With GGA-PBEsol, we obtain for the band of the bend of OH bonded to two Hf (mixed with the symmetric Hf-O stretch of OH bonded to two Hf; antisymmetric Hf-O stretch of O bonded to four Hf; the 7th highest in wavenumber of 7 such; one mode per cell) at the reacting site before the step O-H* + O-Hf(OH)3* → (O)2Hf(OH)2* + H2O (earlier: HfCl4 binds at O-H and loses Cl as HCl, then H2O replaces the grafted group's Cl with OH, releasing HCl (three times)) on hydroxylated monoclinic HfO2(-111) slab carrying 2.3 bridging and 2.3 terminal OH groups per square nanometer (in-plane cell area of 1.3 nm²) (remark: such values missed their lab check in r2SCAN+rVV10; less sure, as it couples to atoms that were held) a harmonic frequency of 403 cm-1. With rev-vdW-DF2, we obtain for the band of the Si-O stretch of O bonded to Hf and Si (mixed with the Hf-O stretch of O bonded to Hf and Si; one mode per cell) at the reacting site before the step O-HfBr3* + H2S → O-HfBr2(SH)* + HBr (earlier: HfBr4 binds at O-H and loses Br as HBr) on Q³ α-cristobalite SiO2(101) surface (4.9 SiOH nm⁻²) (in-plane cell area of 1.6 nm²) (remark: such values missed their lab check in r2SCAN+rVV10) a harmonic frequency of 992 cm-1.